{"formula": "MoOF₄···SiH₃NHSiH₃ precursor complex for gas-phase conversion to MoO(N(SiH₃)₂)F₃ and HF", "case": "singlet; second reactant: a molecular model of an imide bridge; surface modeled: silicon nitride", "xc": "ωB97M-V//ωB97X-D3(BJ)", "remark": "not checked against measurements", "298 K enthalpy referenced to the isolated reactants [kJ mol⁻¹]": -63.5}
{"formula": "pre-reaction complex of the gas-phase insertion HfI₄ + SiCl₂ → Hf(SiCl₂I)I₃", "case": "calculated as a singlet", "xc": "ωB97M-V//ωB97X-D3(BJ)", "remark": "not checked against measurements", "298 K enthalpy referenced to the isolated reactants [kJ mol⁻¹]": -36.4}
{"formula": "the product complex of the gas-phase ligand exchange NbF5 + Al(CH3)2Cl → NbClF4 + Al(CH3)2F", "case": "singlet", "xc": "r²SCAN-D4//ωB97X-D3(BJ)", "remark": "not checked against measurements", "298 K enthalpy referenced to the isolated reactants [kJ mol⁻¹]": -133.7}
{"formula": "reactant complex of the gas-phase reaction HfCpCl3 + Si(NH2)4 → Hf(NHSi(NH2)3)CpCl2 + HCl", "case": "singlet; second reactant: a molecular model of an amino group; surface modeled: silicon nitride", "xc": "ωB97M-V//ωB97X-D3(BJ)", "remark": "not checked against measurements", "298 K enthalpy referenced to the isolated reactants [kJ mol⁻¹]": -130.7}
{"formula": "pre-reaction complex of the gas-phase insertion MoCl₅ + SiH₂ → Mo(SiH₂Cl)Cl₄", "case": "multiplicity = 2", "xc": "ωB97M-V//ωB97X-D3(BJ)", "remark": "not checked against measurements", "298 K enthalpy referenced to the isolated reactants [kJ mol⁻¹]": -127.6}
{"formula": "prereaction complex for SiCl(CH₃)₃(g) + HOSiH₂OSiH₂OH(g) → Si(CH₃)₃(OSiH₂OSiH₂OH)(g) + HCl(g)", "case": "singlet; second reactant: a molecular model of a pair of neighbouring silanols; surface modeled: silica", "xc": "r²SCAN-D4//ωB97X-D3(BJ)", "remark": "not checked against measurements", "298 K enthalpy referenced to the isolated reactants [kJ mol⁻¹]": -28.5}
{"formula": "prereaction complex for SiCl₃(CH₂CH₂CH₃)(g) + Si(NH₂)(OSiH₃)₃(g) → SiCl₂(NH₂)(CH₂CH₂CH₃)(g) + SiCl(OSiH₃)₃(g)", "case": "singlet; second reactant: a molecular model of an amino group on oxide; surface modeled: silicon oxynitride", "xc": "PBE0-D3(BJ)//ωB97X-D3(BJ)", "remark": "not checked against measurements", "298 K enthalpy referenced to the isolated reactants [kJ mol⁻¹]": -25.1}
{"formula": "entrance-channel complex of the gas-phase MoO₂I₂ + N₂H₄ → MoO(NH₂NH)(OH)I₂ addition", "case": "calculated as a singlet", "xc": "PBE0-D3(BJ)//ωB97X-D3(BJ)", "remark": "not checked against measurements", "298 K enthalpy referenced to the isolated reactants [kJ mol⁻¹]": -77.9}
{"formula": "post-reactive complex in the gas-phase reaction of Ni(CH₂CHCH₂)₂ with HCl to give Ni(CH₂CHCH₂)Cl and CH₃CHCH₂", "case": "calculated as a singlet", "xc": "ωB97M-V//ωB97X-D3(BJ)", "remark": "not checked against measurements", "298 K enthalpy referenced to the isolated reactants [kJ mol⁻¹]": -113.0}
{"formula": "post-reactive complex for Al(CH₃)₃ + SiH(OSiH₃)₃ → AlH(CH₃)₂ + Si(CH₃)(OSiH₃)₃ (gas phase)", "case": "singlet; second reactant: a molecular model of a hydride; surface modeled: silica", "xc": "ωB97M-V//ωB97X-D3(BJ)", "remark": "not checked against measurements", "298 K enthalpy referenced to the isolated reactants [kJ mol⁻¹]": -92.0}
{"formula": "precursor complex in the gas-phase ligand metathesis of MoCl₅ with Al(CH₃)₃ giving Mo(CH₃)Cl₄ and Al(CH₃)₂Cl", "case": "multiplicity = 2", "xc": "r²SCAN-D4//ωB97X-D3(BJ)", "remark": "not checked against measurements", "298 K enthalpy referenced to the isolated reactants [kJ mol⁻¹]": -40.6}
{"formula": "product complex of the vapor-phase ligand redistribution AlH(CH₃)₂ + SiH₂Cl₂ → Al(CH₃)₂Cl + SiH₃Cl", "case": "calculated as a singlet", "xc": "PBE0-D3(BJ)//ωB97X-D3(BJ)", "remark": "not checked against measurements", "298 K enthalpy referenced to the isolated reactants [kJ mol⁻¹]": -112.5}
{"formula": "reactant complex of the gas-phase reaction HN(CH3)2 + Si(OCH3)(OSiH3)3 → CH3OH + Si(OSiH3)3(N(CH3)2)", "case": "singlet; second reactant: a molecular model of a methoxy group; surface modeled: silica", "xc": "ωB97M-V//ωB97X-D3(BJ)", "remark": "not checked against measurements", "298 K enthalpy referenced to the isolated reactants [kJ mol⁻¹]": -29.1}
{"formula": "gas-phase complex formed between MoF₆ and (CH₃)₃CNH₂ before protolysis releases HF and leaves Mo((CH₃)₃CNH)F₅", "case": "calculated as a singlet", "xc": "ωB97M-V//ωB97X-D3(BJ)", "remark": "not checked against measurements", "298 K enthalpy referenced to the isolated reactants [kJ mol⁻¹]": -63.4}
{"formula": "the product complex of the gas-phase abstraction NbI5 + CH3 → NbI4 + CH3I", "case": "doublet", "xc": "r²SCAN-D4//ωB97X-D3(BJ)", "remark": "not checked against measurements", "298 K enthalpy referenced to the isolated reactants [kJ mol⁻¹]": -98.2}
{"formula": "intermediate of the gas-phase reaction RuO4 + Si(NH2)3 → RuO3 + Si(O)(NH2)3", "case": "doublet, with both the old and the new bonds; second reactant: a molecular model of a K centre, which is a threefold Si with an unpaired electron; surface modeled: silicon nitride", "xc": "PBE0-D3(BJ)//ωB97X-D3(BJ)", "remark": "not checked against measurements", "298 K enthalpy referenced to the isolated reactants [kJ mol⁻¹]": -378.9}
{"formula": "the reactant complex of the gas-phase ligand exchange Nb((CH3)3CN)(N(CH3)2)3 + AlH3 → NbH((CH3)3CN)(N(CH3)2)2 + AlH2(N(CH3)2)", "case": "singlet", "xc": "PW6B95-D3(BJ)//ωB97X-D3(BJ)", "remark": "not checked against measurements", "298 K enthalpy referenced to the isolated reactants [kJ mol⁻¹]": -161.1}
{"formula": "the reactant complex of the gas-phase abstraction Co(tmeda)Cl2 + H → Co(tmeda)Cl + HCl", "case": "triplet; tmeda: tetramethylethylenediamine", "xc": "PW6B95-D3(BJ)//ωB97X-D3(BJ)", "remark": "not checked against measurements", "298 K enthalpy referenced to the isolated reactants [kJ mol⁻¹]": -87.2}
{"formula": "the reactant complex of the gas-phase reaction Si(CH3)3(N(CH3)2) + B(OH)(OSiH3)2 → Si(CH3)3(OB(OSiH3)2) + HN(CH3)2", "case": "singlet; second reactant: a molecular model of boron's hydroxyl; surface modeled: silica", "xc": "r²SCAN-D4//ωB97X-D3(BJ)", "remark": "not checked against measurements", "298 K enthalpy referenced to the isolated reactants [kJ mol⁻¹]": -45.0}
{"formula": "intermediate in the gas-phase formation of Hf(CH₃O)₃(CH₃) and Al(CH₃O)(CH₃)₂ from Hf(CH₃O)₄ and Al(CH₃)₃ via ligand exchange", "case": "spin multiplicity 1, containing both the breaking and the forming bonds", "xc": "PW6B95-D3(BJ)//ωB97X-D3(BJ)", "remark": "not checked against measurements", "298 K enthalpy referenced to the isolated reactants [kJ mol⁻¹]": -117.8}
{"formula": "reactant complex of the gas-phase oxidative addition Ru(CH3)Cp(CO) + HCl → RuH(CH3)CpCl(CO)", "case": "calculated as a singlet", "xc": "r²SCAN-D4//ωB97X-D3(BJ)", "remark": "not checked against measurements", "298 K enthalpy referenced to the isolated reactants [kJ mol⁻¹]": -49.6}
{"formula": "precursor complex in the gas-phase ligand metathesis of SiH₂Cl₂ with Al(C₂H₅)₃ giving SiHCl₂CH₂CH₃ and AlH(C₂H₅)₂", "case": "calculated as a singlet", "xc": "ωB97M-V//ωB97X-D3(BJ)", "remark": "not checked against measurements", "298 K enthalpy referenced to the isolated reactants [kJ mol⁻¹]": -27.7}
{"formula": "gas-phase complex formed between MoCl₅ and CH₃CH(CH₃)OH before protolysis releases HCl and leaves Mo(CH₃CH(CH₃)O)Cl₄", "case": "multiplicity = 2", "xc": "PBE0-D3(BJ)//ωB97X-D3(BJ)", "remark": "not checked against measurements", "298 K enthalpy referenced to the isolated reactants [kJ mol⁻¹]": -72.1}
{"formula": "an intermediate of the gas-phase ligand exchange TiF4 + AlH3 → TiHF3 + AlH2F", "case": "singlet, with both the old and the new bonds", "xc": "PW6B95-D3(BJ)//ωB97X-D3(BJ)", "remark": "not checked against measurements", "298 K enthalpy referenced to the isolated reactants [kJ mol⁻¹]": -91.5}
{"formula": "encounter complex of Ni(PF₃)₃ and SiH₂Cl₂ en route to the oxidative-addition product Ni(SiH₂Cl)Cl(PF₃)₃ in the gas phase", "case": "calculated as a singlet", "xc": "PW6B95-D3(BJ)//ωB97X-D3(BJ)", "remark": "not checked against measurements", "298 K enthalpy referenced to the isolated reactants [kJ mol⁻¹]": -57.7}
{"formula": "the reactant complex of the gas-phase ligand exchange CuCl + Al(N(CH3)2)3 → Cu(N(CH3)2) + Al(N(CH3)2)2Cl", "case": "singlet", "xc": "r²SCAN-D4//ωB97X-D3(BJ)", "remark": "not checked against measurements", "298 K enthalpy referenced to the isolated reactants [kJ mol⁻¹]": -198.8}
{"formula": "reactant-side complex on the gas-phase potential energy surface for MoO₂Br₂ + SiF(OH)(OSiH₃)₂ → MoO(OSiF(OSiH₃)₂)(OH)Br₂", "case": "singlet; second reactant: a molecular model of a silanol beside a fluoride; surface modeled: silica", "xc": "r²SCAN-D4//ωB97X-D3(BJ)", "remark": "not checked against measurements", "298 K enthalpy referenced to the isolated reactants [kJ mol⁻¹]": -29.8}
{"formula": "product complex of the gas-phase ligand exchange Ti(N(CH3)2)4 + AlH3 → TiH(N(CH3)2)3 + AlH2(N(CH3)2)", "case": "calculated as a singlet", "xc": "PW6B95-D3(BJ)//ωB97X-D3(BJ)", "remark": "not checked against measurements", "298 K enthalpy referenced to the isolated reactants [kJ mol⁻¹]": -147.8}
{"formula": "the reactant complex of the gas-phase oxidative addition MoCl4 + CH3OH → MoH(CH3O)Cl4", "case": "triplet", "xc": "PW6B95-D3(BJ)//ωB97X-D3(BJ)", "remark": "not checked against measurements", "298 K enthalpy referenced to the isolated reactants [kJ mol⁻¹]": -70.0}
{"formula": "intermediate of the gas-phase ligand exchange Mo(CH2CHCH2)Cp(CO)2 + AlCl3 → Mo(CH2CHCH2)Cl(CO)2 + AlCpCl2", "case": "spin multiplicity 1, containing both the breaking and the forming bonds", "xc": "PBE0-D3(BJ)//ωB97X-D3(BJ)", "remark": "not checked against measurements", "298 K enthalpy referenced to the isolated reactants [kJ mol⁻¹]": -5.2}
{"formula": "encounter complex of Ni(PF₃)₃ and Si₂H₆ en route to the oxidative-addition product Ni(SiH₃)₂(PF₃)₃ in the gas phase", "case": "calculated as a singlet", "xc": "PW6B95-D3(BJ)//ωB97X-D3(BJ)", "remark": "not checked against measurements", "298 K enthalpy referenced to the isolated reactants [kJ mol⁻¹]": -70.1}
{"formula": "SnCl₂···SiH₃ pre-reaction complex for gas-phase abstraction leading to SnCl + SiH₃Cl", "case": "multiplicity = 2", "xc": "ωB97M-V//ωB97X-D3(BJ)", "remark": "not checked against measurements", "298 K enthalpy referenced to the isolated reactants [kJ mol⁻¹]": -87.5}